Calculated properties

## gaseous ReCl5⁻, quartet, anion of: rhenium pentachloride
ωB97X-D3(BJ) results
shortest centre–ligand Re–Cl bond distance: 2.244 Å
longest Re(center)–Cl(ligand) distance: 2.327 Å
min ∠Cl-Re-Cl: 89 deg
widest angle at rhenium between two Re–Cl bonds: 162 deg

## Si DB with three O nearest neighbours near the Si(110)/SiO₂ interface (model #2), 3.5 Å into the amorphous SiO2 from interface 1, total charge 0, reaction: Si• + H2 → Si-H + H
r2SCAN meta-GGA results
remark: one path at one site in one model; only H's modes are counted; the same calculation in HSE06 missed its lab check
vibrational zero-point term in the forward activation barrier for ¹H: -0.096 eV
forward-barrier shift from zero-point motion with deuterium: -0.068 eV
ZPVE correction to the reverse reaction barrier with H: -0.038 eV
ΔZPE‡_rev (D): -0.027 eV
reaction-energy shift from zero-point motion for ¹H: -0.058 eV
reaction ZPE change, products minus reactants, with D: -0.041 eV

## molybdenum, migration of the C interstitial, path: the lowest for long-range travel
r2SCAN meta-GGA results
barrier height for migration: 1.32 eV

## aqueous-phase transformation of the distorted octahedral complex [ReO₂Cl₂(OH)(H₂O)] into the trigonal bipyramidal complex [ReO₂Cl₂(OH)] (both singlets), balanced by liquid water
LC-ωPBE-D3(BJ)/SMD//B3LYP-D4 with no outer waters results
remark: not checked against measurements
standard Gibbs free energy change at 25 °C: 19.6 kJ mol⁻¹

## titanium disilicide (#70), migration of the Ni interstitial, axes a < b < c
r2SCAN meta-GGA results
QTAIM charge of Ni in the ground-state configuration: -2.03 e
magnetic moment of the nickel atom in the minimum-energy configuration: 0.0 μB
relaxation volume Ω_rel of the lowest-energy state: 15.8 Å³
shortest Ni–Si interatomic distance in the most stable configuration: 2.06 Å
shortest Ni–Ti interatomic distance in the most stable configuration: 2.55 Å

## hcp-Ru(0001) with post-deposition-annealed O, 4.0 atoms/nm² placed at random, mean of 2 samples, 101 Å² surface cell
PBEsol + Boltzmann transport results
remark: the same calculation in r2SCAN missed its lab check; the samples are probably one ordered structure
fraction of drift momentum lost in surface scattering, 1 - p (0 if specular): 0.688
Δρ·d per surface, thick-film limit: 4.95 μΩ cm nm

## SrHg₂ (#74), r2SCAN structure, axes a < b < c
r²SCAN with spin–orbit coupling results
resistivity–mean free path product for transport along a, constant-λ approximation: 20.2 ×10⁻¹⁶ Ω m²
resistivity–mean free path product for transport along b, constant-λ approximation: 18.3 ×10⁻¹⁶ Ω m²
resistivity–mean free path product for transport along c, constant-λ approximation: 22.2 ×10⁻¹⁶ Ω m²
ρλ product (constant mean free path, from the direction-averaged conductivity): 20.1 ×10⁻¹⁶ Ω m²

## the gas-phase dissociative ionization e⁻ + CBr3I → CBr2I⁺ + Br + 2 e⁻
CCSD(T)//ωB97X-D3(BJ) results
thermochemical threshold at 0 K: 9.91 eV

## GeO₂/Ge(111) interface, mean line of the regular Ge atoms inside the Ge in a stack
PBEsol ΔSCF on HSE06 geometries results
remark: one small model of the interface
difference of the Ge 2p binding energy from that of gaseous GeH4 (the solid's counted from the valence band maximum of Ge, and the gas's from the vacuum level): -7.20 eV

## α-cristobalite SiO₂(101) with 4.9 single Si-OH groups per nm², etch step (*NH)2(*O)SiF + HF(g) + H2O(g) → (*NH)(*O)SiF2···*NH2 + H2O(g) (HF adding across the Si-N back bond, with H2O as the proton's relay; NH in place of two of the site's O neighbours), 1.63 nm² cell
HSE06-D3(BJ)//r²SCAN+rVV10 results
remark: r2SCAN+rVV10 missed its lab check on barriers
intrinsic barrier from the adsorbed state: 0.96 eV
transition-state energy vs. reactants at infinite separation: -0.25 eV
reverse activation barrier relative to the adsorbed products: 0.58 eV

## the aqueous equilibrium [VF5(OH)]⁻ + HF ⇌ [VF6]⁻ + H2O
r²SCAN-D4/SMD//B3LYP-D4 with no outer waters results
remark: not checked against measurements, and ωB97M-V/SMD's mean absolute error on binding constants is 8.1 log units
log K_eq at 25 °C: 5.2

## N_O in a-In₂O₃, charge -1, as a nitride ion, with N bonded to In at 2.07 Å, In at 2.11 Å, In at 2.11 Å, In at 2.19 Å
r2SCAN meta-GGA results
remark: a learned potential made the glass
maximum harmonic wavenumber ν̃_max of the defect atoms, host held fixed: 671 cm^-1
Bader charge on that N atom: -1.51 e

## lone Ti atom on free-standing graphene with a single C vacancy, strained by +2% biaxially
rev-vdW-DF2 on r²SCAN+rVV10 geometries results
remark: the same calculation in r2SCAN+rVV10 missed its lab check
depth of the deepest binding site below the free-atom energy (positive if bound): 8.77 eV
transition-state energy for penetration relative to the free atom: -5.19 eV
ΔE at the most stable site, relative to an adatom on the defect-free sheet: -6.79 eV
relative energy of the pass-through transition state (zero: adatom on pristine sheet): -3.21 eV

## restructured surface of fluorine-containing amorphous Al₂O₃ following uptake of 0.9 HF per nm², 1.11 nm² cell
r²SCAN+rVV10 results
remark: a rebuilt layer, which a real surface needn't reach; one patch of a glass that a learned potential made
number of broken back bonds per cell: 1

## HfO₂(1̄11) (monoclinic, clean surface), ordered monolayer of the alcohol C8H18O (R-OH → RO* + H*, R = octyl, H* on a surface anion), 2.29 molecules per nm², 1 per cell
optB88-vdW on rev-vdW-DF2 geometries results
remark: not checked against measurements
ΔE_rxn per molecule (vs uncoated surface + gas, negative if favourable): -2.43 eV

## the gas-phase reaction AsH2(nPr) → AsH + C3H8
r²SCAN-D4//PBE0-D3(BJ) results
remark: not checked against measurements; the products need a change of spin
single-step enthalpy barrier at 298 K: 198.3 kJ mol⁻¹

## the gas-phase dissociative ionization e⁻ + Ni(CO)3(OH2) → Ni(CO)3⁺ + H2O + 2 e⁻
PBE0-D3(BJ)//ωB97X-D3(BJ) results
remark: not checked against measurements; the double hybrid and the other functionals disagree
thermochemical threshold at 0 K: 8.04 eV

## non-crystalline In–Ga–Zn oxide with [In]:[Ga]:[Zn] = 2:2:1, O atom (bonded to 1 In and 2 Ga; 2.71 Å from the defect) at interstitial H (charge -1; as H on metal; nearest metals Zn at 1.8 Å, In at 1.8 Å, Ga at 2.5 Å, Ga at 3.1 Å and In at 3.2 Å)
r2SCAN meta-GGA results
remark: such values missed their lab check; a learned potential made the glass; usually not the lowest form at this charge
C_Q(¹⁷O): 5.45 MHz
quadrupole asymmetry parameter η: 0.62

## GaAs (space group F-43m) doped with 6.9×10²⁰ cm⁻³ Cd occupying 3.12% of the Ga sublattice, periodic array of neutral dopants, at the undoped r2SCAN lattice, no spin-orbit coupling
TASK on r²SCAN geometries results
remark: not checked against measurements
ratio of doped to pristine band group velocity at the Fermi level, with supercell folding corrected for: 0.97
spectral weight of the unfolded band at the Fermi surface: 86 %
cadmium admixture in the band at the Fermi energy: 4.0 %
site-projected band weight at the Fermi surface (replaced atom, before doping): 0.8 %

## amorphous Ga-Zn oxide (Ga:Zn = 1:1), O atom (bonded to 4 Zn at 1.94 to 2.11 Å), defect-free, quenched sample 2
HSE06 on r²SCAN geometries results
remark: such values missed their lab check; a learned potential made the glass
C_Q(¹⁷O): -2.86 MHz

## β-Ga2O3 (C2/m) with In on 2.5% of the Ga sites (9.5×10²⁰ cm⁻³), periodic array of neutral dopants, site beside 6 O, at the undoped r2SCAN lattice, no spin-orbit coupling
r2SCAN meta-GGA results
remark: not checked against measurements
dopant-induced VB edge shift (host-core reference): -0.007 eV
unfolded spectral weight of the valence band maximum: 99 %
proportion of the VBM wavefunction residing on In: 0.3 %
shift of the conduction band minimum on doping, referenced to the host atomic cores: 0.010 eV
spectral weight P_Km(k) of the conduction band edge state: 100 %
CBM weight on In: 2.3 %

## rutile-type TiO₂–SnO₂ superlattice with (001) interfaces, 7 and 1 cation planes in turn, stress-free, space group Pmna, the ideal rutile cell's axes a ≤ b
DFT (PBEsol) results
remark: the same calculation in PBEsol on the r2SCAN+rVV10 structure missed its lab check
electronic dielectric constant along a: 6.68
clamped-ion permittivity along the b axis: 6.68
ε^∞_cc: 7.94

## gaseous IrFCl2⁻, doublet, anion of: dichlorofluoroiridium
ωB97X-D3(BJ) results
q_Hirshfeld(Ir): 0.04 e
q_Hirshfeld(F): -0.36 e
least positive chlorine partial atomic charge (Hirshfeld): -0.36 e
most positive chlorine Hirshfeld atomic charge: -0.32 e
integrated spin density on the Ir atom (Hirshfeld partitioning): 0.85
integrated spin density on the F atom (Hirshfeld partitioning): 0.07

## NiPdGe (#129), r2SCAN structure
PBEsol + Boltzmann transport with a constant mean free path results
remark: the same calculation in r2SCAN missed its lab check; the mean Hall coefficient's sign depends on the scattering that is assumed
ordinary Hall coefficient R_0 at 295 K in a weak field parallel to a (negative for electron-like carriers): -7.46 ×10⁻¹⁰ m³/C
R_H (ordinary, B → 0, B ∥ c, T = 295 K, negative if electron-like): -2.90 ×10⁻¹⁰ m³/C
directionally averaged low-field Hall coefficient R_0 at T = 295 K: -5.94 ×10⁻¹⁰ m³/C